{"compound": "(001)-oriented Zn2YGe2 surface", "space_group": "Cmcm", "system": "4.0-Å-thick slab", "method": "HISS", "remark": "doubtful", "work function [eV]": 4.47}
{"compound": "(110)-oriented orthorhombic PtGe surface", "system": "6.2-Å-thick slab", "method": "HSE06 hybrid DFT", "remark": "doubtful: it includes the strain energy of another functional's geometry", "specific surface energy [J m-2]": 1.34}
{"compound": "RhBr3", "space_group": "C2/m", "system": "freestanding sheet, 3L", "method": "rVV10", "conduction band minimum below the vacuum level [eV]": 5.03}
{"compound": "Cu3NiCo", "space_group": "Imm2", "method": "DFT (PBEsol)", "electronic DOS in a window of about ±0.4 eV centered on the Fermi energy [states/eV per atom]": 0.774, "spin polarisation near the Fermi level [%]": -53.98, "maximum atom-resolved spin moment [Bohr magnetons]": 1.597, "energy of mixing ΔE_mix (reference states: Co2Cu3 and Ni2Cu3, both in space group Immm) [meV atom⁻¹]": 5.951}
{"compound": "(100)-oriented AlCsTe2 surface", "space_group": "I4/mcm", "system": "9.0-Å-thick slab", "method": "MGGAC", "conduction band minimum below the vacuum level [eV]": 2.50}
{"compound": "Al2In3As2Sb3", "space_group": "Cm", "system": "substitutional zinc on the aluminum site (site 2 of 2), sublattice concentration 1/6", "method": "PBEsol+D3(BJ)", "remark": "doubtful: it includes the strain energy of another functional's geometry", "ΔE_sub [eV]": 0.29}
{"compound": "CdPb3SSe3", "space_group": "P1", "system": "neutral hydrogen in an interstitial position, relative to the pure elements, supercell of 32 atoms", "method": "r2SCAN+SOC", "remark": "doubtful: it includes the strain energy of another functional's geometry", "energy of formation [eV]": 1.02}
{"compound": "(100)-oriented PtCo2Rh surface", "space_group": "I-4m2", "system": "5.5-Å-thick slab", "method": "HISS", "calculated bandgap [eV]": 0.00}